| crystal | space group | case | theory | remark | calculated band gap [eV] | observed |
|---|---|---|---|---|---|---|
| orthorhombic zirconium tantalum silicide ZrTa2Si6 | C222, orthorhombic | under biaxial strain of -0.8% in the (010) plane | r2SCAN | - | 0.00 | - |
| monoclinic Sn2S3Se | P2/m, monoclinic | - | LDA (VWN) | - | 0.80 | - |
| monoclinic scandium copper aluminum oxide ScCu2AlO4 | C2/m, monoclinic | +4.5% shear, axes [010] and [100] | PBEsol | doubtful: the k-points may have missed a band edge, or a crossing of bands | 1.98 | - |
| tetragonal rubidium thallium magnesium fluoride RbTlMg2F6 | P4/mmm, tetragonal | - | PBEsol | - | 4.70 | - |
| tetragonal SrC2 (strontium carbide) | I4/mmm, tetragonal | cell parameters taken from BaC2 | HSE06@PBE | - | 3.37 | - |
| orthorhombic iron(II) selenide | Cmme, orthorhombic | under biaxial strain of +1.5% in the (001) plane | LDA | - | 0.00 | - |
| rhombohedral Co3GeSnS2 | R-3m, rhombohedral | magnetic ordering: ferromagnetic | HSE06 | - | 0.00 | - |
| NaLaZr2O6 | Imm2 | - | LAK | - | 4.41 | - |
| orthorhombic AlGaPAs | Pmc21, orthorhombic | at 1.5 gigapascals | PBEsol | - | 1.02 | - |
| zinc-blende aluminum antimonide | - | - | r2SCAN | - | 1.49 | band gap = 1.63 eV (300 K, bulk) |
| stannite-type Cu2ZnGeTe4 | - | under biaxial strain of -1% in the (100) plane | PBE | - | 0.00 | - |
| rhombohedral Al2PAs | R3m, rhombohedral | under biaxial strain of +0.5% in the (0001) plane | GW (G0W0 from PBE) | - | 2.09 | - |